PBEsol run on CdCN₂ [#122], (110) face, film 13.8 angstroms in thickness finished: conduction band minimum below the vacuum level = 3.85 eV
SG4 run on Rb2K2CdP2 [R-3m], (11-20) surface, 14.5 Å film finished: conduction band minimum below the vacuum level = 2.08 eV
sX-LDA run on Cu2ZnI4 [I-42m], (101) surface, 5.3 Å film finished: conduction band minimum below the vacuum level = 2.96 eV
r2SCAN run on CsLiSnCl6 [P312], (11-20) surface, 9.8 Å film finished: conduction band minimum below the vacuum level = 4.84 eV